Simulation summary

clean Ir(111), MoCl5 adsorbed on a full inhibitor layer of (dimethylamino)trimethylsilane (bound by SiMe3(NMe2) → SiC5H14N* + ½ H2; 1.9 per nm²), less one molecule per cell,, slab cell with a surface area of 1.59 nm²
functional: r²SCAN+rVV10
nearest-neighbour distance from the molecule's Cl to surface Ir: 2.41 Å
nearest-neighbour distance from the molecule's Mo to surface Ir: 2.53 Å
vertical distance of the precursor's Mo above the undisturbed layer's highest heavy atom: -2.7 Å
total Bader charge of the adsorbed molecule: -0.83 e